r²SCAN run on H at the coincidence heterointerface of Cu(111) on Si-terminated 3C-SiC(111), most stable site, one solute atom per 0.72 nm², matched at 13:9 surface cells, rotated by 13.9°, SiC strained by -1.4% and -1.4% (remark: an idealized interface, with no sites tried inside the SiC) finished: smallest H-Cu spacing around the H solute = 1.64 Å, smallest H-Si spacing around the H solute = 2.14 Å, Bader charge on the H solute atom = -0.28 e, Voronoi volume of the H solute = 8.1 Å3
r²SCAN run on H at the coincidence interface of Cu(111) with N-terminated WC-type TaN(0001), most stable site, one solute atom per 0.66 nm², matched at 4:3 surface cells, rotated by 30°, TaN strained by -0.6% and -0.6% (remark: an idealized interface, with no sites tried inside the TaN) finished: smallest H-Cu spacing around the H solute = 1.76 Å, Bader charge on the H solute atom = -0.27 e, Voronoi volume of the H solute = 6.1 Å3